Computed values

TiNi2Zn [P4/mmm]; rVV10; theoretical band gap: 0.00 eV